Crystal & Symmetry & System & Method & net magnetic moment μ [μB/atom] \\
\hline
In1 Mn1 O3 & P6$_3$/mmc, #194 & - & PW91 & 0.80 \\
Sn2NiB2O6 & P21/c & - & r2SCAN & 0.18 \\
Ni5 Pd2 Pt1 & P4/mmm, #123 & keeping the Mn$_2$PtNi$_5$ lattice & PBEsol & 0.53 \\
Mn1 O3 V1 & R3c, #161 & - & HSE06 & 0.00 \\